DFT results

Within rev-vdW-DF2, AlBrCl2 adsorbed on Al-terminated γ-TiAl(110) is found to have a shortest bond from adsorbate Al to surface Ti of 2.73 Å, a shortest bond from adsorbate Al to surface Al of 2.86 Å, a shortest bond from adsorbate Cl to surface Al of 2.37 Å, a Al-Br bond length within the adsorbate of 2.35 Å and a Al-Cl bond length within the adsorbate of 2.36 Å.
AlHCl on the Al-terminated (110) surface of Al3Ti was studied in rev-vdW-DF2, where its shortest bond from adsorbate Al to surface Ti equals 2.61 Å, its shortest bond from adsorbate Al to surface Al equals 2.64 Å, its shortest bond from adsorbate H to surface Al equals 1.75 Å, its Al-Cl bond length within the adsorbate equals 2.14 Å and its Al-H bond length within the adsorbate equals 1.81 Å.